DFT results

PBEsol+DMFT gives Hf2NbN3 [Immm] a max. long-lived d moment (PM state) of 0.122 μ_B, a highest instantaneous on-site magnetic moment of the d electrons of 1.611 μ_B and a quasiparticle mass enhancement of 1.084.

PBEsol+DMFT predicts that barium nickel oxide (Ba₃NiO₄) [R3̄c] has a max. long-lived d moment (PM state) of 1.883 μ_B and a highest instantaneous on-site magnetic moment of the d electrons of 1.926 μ_B.

PBEsol+DMFT gives scandium zirconium titanium antimonide (ScZrTi₂Sb₂) [I4mm] a max. long-lived d moment (PM state) of 0.379 μ_B, a highest instantaneous on-site magnetic moment of the d electrons of 1.696 μ_B and a quasiparticle mass enhancement of 1.294.

PBEsol+DMFT predicts that tantalum niobium silicide (Ta₂NbSi₂) [P4/mbm] has a max. long-lived d moment (PM state) of 0.089 μ_B, a highest instantaneous on-site magnetic moment of the d electrons of 1.716 μ_B and a quasiparticle mass enhancement of 1.047.

PBEsol+DMFT predicts that the W-Mn-Ir-Rh compound WMnIrRh [I4̄m2] (remark: not the ground state) has a max. long-lived d moment (PM state) of 3.065 μ_B and a highest instantaneous on-site magnetic moment of the d electrons of 3.358 μ_B.

PBEsol+DMFT gives the Al-Rh compound AlRh [I4₁/amd] (in the AlCu lattice) a max. long-lived d moment (PM state) of 0.077 μ_B, a highest instantaneous on-site magnetic moment of the d electrons of 1.147 μ_B and a quasiparticle mass enhancement of 1.117.

PBEsol+DMFT predicts that zinc titanium nitride [I4̄2d] (biaxially strained by +4.5% in the (001) plane, cell otherwise fixed) has a max. long-lived d moment (PM state) of 0.000 μ_B and a highest instantaneous on-site magnetic moment of the d electrons of 1.353 μ_B.

PBEsol+DMFT gives Ti₂SiC [P6₃/mmc] a max. long-lived d moment (PM state) of 0.069 μ_B, a highest instantaneous on-site magnetic moment of the d electrons of 1.561 μ_B and a quasiparticle mass enhancement of 1.098.

PBEsol+DMFT gives scandium titanium gallium oxide (Sc₂TiGaO) [P4/mmm] a max. long-lived d moment (PM state) of 0.460 μ_B, a highest instantaneous on-site magnetic moment of the d electrons of 1.669 μ_B and a quasiparticle mass enhancement of 1.355.

PBEsol+DMFT gives the Hf-Mn-Au-Rh compound HfMnAuRh [F4̄3m] a max. long-lived d moment (PM state) of 3.865 μ_B and a highest instantaneous on-site magnetic moment of the d electrons of 3.962 μ_B.

PBEsol+DMFT predicts that the Fe-Co-Ni compound Fe₂CoNi₃ [P2/m] has a max. long-lived d moment (PM state) of 2.324 μ_B and a highest instantaneous on-site magnetic moment of the d electrons of 2.636 μ_B.

PBEsol+DMFT gives SrRu₂S₄O₂ [C2] a max. long-lived d moment (PM state) of 0.247 μ_B, a highest instantaneous on-site magnetic moment of the d electrons of 1.657 μ_B and a quasiparticle mass enhancement of 1.196.

PBEsol+DMFT gives La2RhPtGa6 [Amm2] a max. long-lived d moment (PM state) of 0.040 μ_B, a highest instantaneous on-site magnetic moment of the d electrons of 1.158 μ_B and a quasiparticle mass enhancement of 1.016.

PBEsol+DMFT gives the Ni-Bi compound NiBi₂ [C2/m] (+2.4% uniaxial strain parallel to [001]) a max. long-lived d moment (PM state) of 0.047 μ_B, a highest instantaneous on-site magnetic moment of the d electrons of 0.963 μ_B and a quasiparticle mass enhancement of 1.152.

PBEsol+DMFT predicts that MgAgAs-type LuNiSb (pressurized to 8 GPa) has a max. long-lived d moment (PM state) of 0.006 μ_B and a highest instantaneous on-site magnetic moment of the d electrons of 0.946 μ_B.

PBEsol+DMFT predicts that titanium tantalum carbide (TiTa₂C₂) [Immm] has a max. long-lived d moment (PM state) of 0.091 μ_B, a highest instantaneous on-site magnetic moment of the d electrons of 1.559 μ_B and a quasiparticle mass enhancement of 1.048.

PBEsol+DMFT gives the Ti-Mn-Al compound TiMnAl₂ [P4/mmm] a max. long-lived d moment (PM state) of 2.363 μ_B and a highest instantaneous on-site magnetic moment of the d electrons of 2.823 μ_B.

PBEsol+DMFT predicts that sodium manganese antimonide (NaMnSb) [P4/nmm] (uniaxial strain ∥ [100]: -1.5%, transverse dimensions constant) has a max. long-lived d moment (PM state) of 4.780 μ_B and a highest instantaneous on-site magnetic moment of the d electrons of 4.803 μ_B.

PBEsol+DMFT predicts that Al2Ni3In [R-3m] has a max. long-lived d moment (PM state) of 0.069 μ_B, a highest instantaneous on-site magnetic moment of the d electrons of 0.991 μ_B and a quasiparticle mass enhancement of 1.365.

PBEsol+DMFT gives the Zr-Ni-Ag compound ZrNi₂Ag₃ [P6/mmm] (in the ZrNi₂Zn₃ lattice) a max. long-lived d moment (PM state) of 0.059 μ_B, a highest instantaneous on-site magnetic moment of the d electrons of 0.983 μ_B and a quasiparticle mass enhancement of 1.171.

PBEsol+DMFT predicts that the Mo-Ni-Cu compound MoNiCu [P6̄m2] has a max. long-lived d moment (PM state) of 0.051 μ_B, a highest instantaneous on-site magnetic moment of the d electrons of 1.784 μ_B and a quasiparticle mass enhancement of 1.262.

PBEsol+DMFT gives Ba2SrRuS6 [I4/m] a max. long-lived d moment (PM state) of 0.281 μ_B, a highest instantaneous on-site magnetic moment of the d electrons of 1.298 μ_B and a quasiparticle mass enhancement of 1.290.

PBEsol+DMFT predicts that LiFe₂SiP [I4mm] has a max. long-lived d moment (PM state) of 0.294 μ_B, a highest instantaneous on-site magnetic moment of the d electrons of 1.693 μ_B and a quasiparticle mass enhancement of 1.460.

PBEsol+DMFT gives MnSn2 [P4/mmm] (remark: not the ground state) a max. long-lived d moment (PM state) of 3.264 μ_B and a highest instantaneous on-site magnetic moment of the d electrons of 3.453 μ_B.

PBEsol+DMFT gives Co2MnSn [Fm-3m] a max. long-lived d moment (PM state) of 3.559 μ_B and a highest instantaneous on-site magnetic moment of the d electrons of 3.708 μ_B.

PBEsol+DMFT gives ReFe2Ni [P4/mmm] (at 2.5 GPa) a max. long-lived d moment (PM state) of 0.900 μ_B, a highest instantaneous on-site magnetic moment of the d electrons of 2.002 μ_B and a quasiparticle mass enhancement of 2.265.

PBEsol+DMFT predicts that the Nb-Pt-Ga compound NbPtGa [F4̄3m] has a max. long-lived d moment (PM state) of 0.018 μ_B and a highest instantaneous on-site magnetic moment of the d electrons of 1.724 μ_B.

PBEsol+DMFT predicts that Sc2TiB6 [P6/mmm] has a max. long-lived d moment (PM state) of 0.064 μ_B, a highest instantaneous on-site magnetic moment of the d electrons of 1.535 μ_B and a quasiparticle mass enhancement of 1.038.

PBEsol+DMFT predicts that fluorite-type cobalt disilicide has a max. long-lived d moment (PM state) of 0.074 μ_B, a highest instantaneous on-site magnetic moment of the d electrons of 1.273 μ_B and a quasiparticle mass enhancement of 1.108.

PBEsol+DMFT gives the Mg-Ti-Pt-Pd compound MgTiPtPd [F4̄3m] a max. long-lived d moment (PM state) of 0.239 μ_B, a highest instantaneous on-site magnetic moment of the d electrons of 1.621 μ_B and a quasiparticle mass enhancement of 1.160.

PBEsol+DMFT gives chromium copper telluride (CrCu₃Te₄) [P4̄3m] a max. long-lived d moment (PM state) of 1.927 μ_B, a highest instantaneous on-site magnetic moment of the d electrons of 2.748 μ_B and a quasiparticle mass enhancement of 3.179.

PBEsol+DMFT gives the Pt-Fe compound Pt₂Fe₇ [P3̄1m] a max. long-lived d moment (PM state) of 2.231 μ_B and a highest instantaneous on-site magnetic moment of the d electrons of 2.620 μ_B.